DFT results

[r²SCAN+rVV10 with HSE06 band edges] hexagonal Dy(10-10)/trigonal La2O3(01-11) interface (remark: this method failed a lab check: a barrier's change between two metals on one substrate; 4f levels left out): Schottky barrier height for electrons = 0.97 eV, Schottky barrier height for holes = 4.31 eV
[r²SCAN+rVV10] Pd(111)/WS2 monolayer: unrelaxed work of separation W_sep = 1.249 J m⁻², vertical separation dz at the interface = 2.296 Å, contact work function = 5.337 eV, vacuum-level shift ΔE_vac upon sheet adsorption = -0.471 eV
[DFT-r2SCAN] a-Mg0.6Sc0.4O0.87N0.22/GaN stack (remark: a learned potential made the glass): insulator mass density ρ = 3.226 g/cm3, electronic dielectric constant of the gate insulator = 3.947
[DFT-r2SCAN] Pt3Sn gate on a-SiO2 (remark: a learned potential made the glass): effective work function = 4.716 eV, vacuum work function of the separated metal slab = 4.709 eV, unrelaxed work of separation = 0.169 J m⁻²
[r²SCAN+rVV10] monoclinic MoO2(010)/bcc Li(111) stack: work per unit area to separate the interface into two free surfaces = 3.31 J m⁻², shortest interfacial contact distance = 1.80 Å, ΔΦ (MoO2 relative to Li) = 3.11 eV
[r²SCAN+rVV10 with HSE06 band edges] tetragonal SnO2(100) on orthorhombic CaSc2O4(001): VBM of SnO2 relative to CaSc2O4 = -1.26 eV, CBM of SnO2 relative to CaSc2O4 = -3.60 eV
[r²SCAN+rVV10 with dielectric-dependent hybrid r²SCAN band edges] chalcopyrite MgGeAs2(100) on chalcopyrite MgGeP2(100), coincidence cell 3 (remark: not checked against measurements): VBM of MgGeAs2 relative to MgGeP2 = 0.50 eV, CBM of MgGeAs2 relative to MgGeP2 = -0.08 eV
[r²SCAN+rVV10 with HSE06 band edges] Rh(111)/TiS3 monolayer (remark: the sheet didn't stay whole; this method failed a lab check: a barrier's change between two contacts, against spectra): Schottky barrier height for electrons = 0.202 eV, Schottky barrier height for holes = 0.913 eV
[r²SCAN+rVV10] trigonal HfS2(0001)/tetragonal SnO2(100) stack: work per unit area to separate the interface into two free surfaces = 0.29 J m⁻², shortest interfacial contact distance = 3.06 Å, interface dipole = -0.40 eV
[r²SCAN+rVV10] spinel Co3O4(100)/PbFCl-type NdSF(001) stack: work per unit area to separate the interface into two free surfaces = 2.18 J m⁻², shortest interfacial contact distance = 2.25 Å, interface dipole = 0.39 eV
[DFT-r2SCAN] Sn/InGaAs2(110) metal-semiconductor junction: interface energy = 0.38 J m⁻²
[r²SCAN+rVV10] α2-Ti3Al(10-10)/tetragonal LaCuOSe(100) stack: shortest interfacial contact distance = 1.94 Å, interface dipole = 0.75 eV
[r²SCAN with HSE06 band edges] crystalline MoTaC2 on amorphous Al2O3 with 2 O/nm² between them (remark: a learned potential made the glass; doubtful): Schottky barrier height for holes = 3.213 eV
[HSE06 + spin-orbit coupling] AlN/Al0.875Ga0.125N on AlN(10−10): CBM of Al0.875Ga0.125N relative to AlN = -0.235 eV, calculated Eg(AlN) = 5.635 eV, calculated Eg(Al0.875Ga0.125N) = 5.297 eV
[DFT-HSE06] Ni-site Mo at the interface of NiSi0.5Ge0.5(010) with Si0.5Ge0.5(001), at a coverage of 1.62 × 10¹⁴ atoms cm⁻² (remark: an idealized interface; the same calculation in r2SCAN failed its lab check): Schottky barrier height for electrons = 0.77 eV, hole Schottky barrier height = 0.15 eV
[r²SCAN+rVV10] tetragonal NbPd3(001)/tetragonal AlGaAs2(001) [zincblende (100)] stack: shortest interfacial contact distance = 2.59 Å, interface dipole = 0.06 eV
[dielectric-dependent PBE0] amorphous SrTiO3 on monolayer WS2 (remark: a learned potential made the glass; this method failed its lab check): calculated gate dielectric bandgap = 5.747 eV
[r²SCAN+rVV10] cubic BAs(110)/cubic SiGe(110) stack: work per unit area to separate the interface into two free surfaces = 2.00 J m⁻², shortest interfacial contact distance = 2.02 Å, interface dipole = 0.60 eV
[r²SCAN with HSE06 band edges] crystalline Ir3Zr gate on a-HfO2 (remark: a learned potential made the glass; doubtful): Schottky barrier height for holes = 3.416 eV
[dielectric-dependent PBE0] a-La0.6Y0.4O0.91N0.39/GaN stack (remark: a learned potential made the glass): calculated gate dielectric bandgap = 3.097 eV
[r²SCAN with HSE06 band edges] VIr/3C-SiC(110) metal-semiconductor junction (remark: this method failed its lab check): Schottky barrier height for electrons = 0.61 eV, Schottky barrier height for holes = 1.61 eV
[r²SCAN with hybrid band edges] a-Al0.8La0.2O0.91N0.39/InP stack (remark: a learned potential made the glass; this method failed its lab check): CBM of Al0.8La0.2O0.91N0.39 relative to InP = 2.429 eV, VBM of InP relative to Al0.8La0.2O0.91N0.39 = 1.226 eV
[r²SCAN+rVV10] tetragonal CuAlS2(101)/tetragonal BaSrTi2O6(100) [perovskite (110)] stack: work per unit area to separate the interface into two free surfaces = 1.46 J m⁻², shortest interfacial contact distance = 1.76 Å, interface dipole = 1.76 eV
[r²SCAN+rVV10 with HSE06 band edges] hexagonal Hf2S(0001)/α-BiTaO4(010) interface (remark: this method failed a lab check: a barrier's change between two metals on one substrate): Schottky barrier height for electrons = 0.66 eV, Schottky barrier height for holes = 3.56 eV
[HSE06 + spin-orbit coupling] ZnSe/Mg0.875Cd0.125S heterostructure grown on ZnSe(001): CBM of Mg0.875Cd0.125S relative to ZnSe = 0.315 eV, VBM of ZnSe relative to Mg0.875Cd0.125S = 1.411 eV, calculated Eg(ZnSe) = 2.323 eV, calculated Eg(Cd0.125Mg0.875S) = 4.050 eV
[r²SCAN+rVV10] orthorhombic PdSi(011)/cubic CdS(110) stack (remark: this method failed a lab check: work of separation): work per unit area to separate the interface into two free surfaces = 1.23 J m⁻²
[r²SCAN+rVV10] CaO(001)–Al(111) interface (remark: this method failed its lab check): reversible work per unit area to separate the interface into two free surfaces = 0.92 J m⁻², adhesion energy Wad (capped at twice the metal's surface energy) = 0.92 J m⁻², wetting angle = 96 °
[r²SCAN with HSE06 band edges] Er3Si5/AlSb(001) metal-semiconductor junction (remark: this method failed a lab check: a barrier's change between two contacts on one III–V crystal; this method failed a lab check: a barrier's change between two nitrides or other such compounds on Si or Ge; 4f levels left out): Schottky barrier height for electrons = 0.71 eV, Schottky barrier height for holes = 0.86 eV
[r²SCAN with HSE06 band edges] Ta3B4/SiGe(110) metal-semiconductor junction (remark: this method failed its lab check): Schottky barrier height for electrons = 0.54 eV, Schottky barrier height for holes = 0.50 eV
[r²SCAN+rVV10] Pbam Ru5Si3(100) on P-6c2 BaTiSi3O9(11-20): shortest interfacial contact distance = 1.74 Å, interface dipole = -0.87 eV
[r²SCAN+rVV10] cubic CdS(110) on tetragonal AlInP2(100) [zincblende (110)], coincidence cell 3 (remark: this method missed its lab check): VBM of CdS relative to AlInP2 = -0.81 eV, CBM of CdS relative to AlInP2 = -1.10 eV
[r²SCAN with HSE06 band edges] Au/In2AsP(110) metal-semiconductor junction (remark: this method failed a lab check: a barrier's change between two contacts on one III–V crystal; this method failed a lab check: a barrier's change between two nitrides or other such compounds on Si or Ge): Schottky barrier height for electrons = 0.11 eV, Schottky barrier height for holes = 0.64 eV